Simulation summary

Formula; Symmetry; Method; Result
orthorhombic Cu₂GeO₃; C222₁; hybrid DFT (HSE06); V/N 20.0 Å³/atom
LiCuAl7O14H5; R3m; DFT (r2SCAN); static ε_r 48.0